Computed values

| formula | case | functional | remark | surface-modification-induced change in vacuum level relative to the electrostatic potential at the slab center [eV] |
|---|---|---|---|---|
| amorphous HfO2 with an initial OH coverage of 6.7 nm⁻², after substitution of 5.0 OH/nm² by Cl | cell area 1.20 nm² | HSE06//r2SCAN+rVV10 | a rebuilt layer, which a real surface needn't reach; one patch of a glass that a learned potential made | 2.01 |
| silicon (111), monolayer chlorine-terminated (one Cl per top Si atom), after 7.8 Cl per nm² are replaced by fluorine | cell area 1.15 nm² | r2SCAN+rVV10 | this method missed its lab check on level shifts | 0.80 |